At the r²SCAN level, a Ga atom (bonded to 4 O; 3.93 Å from the defect) at interstitial H (charge +1; as a hydroxyl; nearest metals Ga at 2.3 Å, Zn at 2.6 Å, Zn at 2.9 Å, Zn at 3.6 Å and Zn at 3.6 Å) in amorphous InGaZnO₄ with a low mass density of 5.53 g cm⁻³ (remark: not checked against measurements; a learned potential made the glass; includes a lasting rearrangement of the glass; without the cell's charged background, about 0.2 eV higher per unit of positive charge; with the core hole its sign may differ) shows a Ga 1s XPS binding energy shift (initial-state approximation) referenced to the mean of all Ga sites in the defect-free film of -0.45 eV and a defect-induced initial-state shift in the Ga 1s binding energy of the same atom of -0.09 eV.